Task: estimate the vdW-DF2 result for Fe2SnSi (P4/mmm) (on the lattice of Fe2GaSi).
Answer: density of states within about 0.2 eV of the Fermi level 0.366 states/eV per atom and mean Fermi velocity 2.858 10⁵ m/s

Q: What does r2SCAN give for cubic Cs2IrF6 (caesium hexafluoroiridate(IV)) (Fm-3m) (+2% isotropic strain within the (111) plane)?
A: The spin polarisation near the Fermi level is -100 %, the largest spin moment on one atom is 0.718 μB and the mean in-plane stress, positive in tension is 0.519 GPa.

Task: estimate the PBEsol result for Au2AsSe (R-3m).
Answer: density of states within about 0.2 eV of the Fermi level 0.456 states/eV per atom and mean Fermi velocity 8.474 10⁵ m/s

Q: What does PBEsol give for rhombohedral MgHg2Zn2Te5 (R3m) (R3m ordering, 43% unlike pairs)?
A: The volume is 32 Å³/atom.

Q: What does r2SCAN give for Ga4BNAs4 (Imm2)?
A: The volume is 19 Å³/atom.

Task: estimate the r2SCAN+rVV10 result for Nb5W4Co (P4/mmm) (remark: not the ground state; doubtful).
Answer: volume 16 Å³/atom

Task: estimate the PBEsol result for Nb2Co2SiGe (P-4m2).
Answer: lowest optical phonon at the zone centre (negative if imaginary) 149.5 cm⁻¹

Q: What does HSE06 give for orthorhombic RuNb2Cr2N5 (Imm2)?
A: The density of states within about 0.2 eV of the Fermi level is 0.192 states/eV per atom, the spin polarisation near the Fermi level is -9.77 % and the largest spin moment on one atom is 2.438 μB.